Within mBJ, LaPtSb (F-43m) (remark: doubtful: the gap is so narrow that the bands may be inverted) is found to have a m_h* (harmonic average over directions) of 0.073 mₑ. Th2HfO3I6 (Cm, monoclinic) was studied in BEEF-vdW, where its m_h* (harmonic average over directions) equals 0.513 mₑ, its Hill shear modulus equals 11.32 GPa, its Young's modulus (Voigt–Reuss–Hill average) equals 30.26 GPa, its highest Γ-point phonon frequency of the simulation cell equals 461.3 cm^-1 and its Poisson's ratio (Voigt–Reuss–Hill average) equals 0.337. Within r2SCAN+D4, ZnNaTeH (R-3m, rhombohedral) is found to have a m_h* (harmonic average over directions) of 0.864 mₑ. Within GFN1-xTB (tight binding), HfSi5C6 (R3, rhombohedral) is found to have a m_h* (harmonic average over directions) of 2.922 mₑ, a Hill shear modulus of 91.77 GPa, a Young's modulus (Voigt–Reuss–Hill average) of 235.1 GPa, a C11 of 312.9 GPa and a C12 of 126.3 GPa.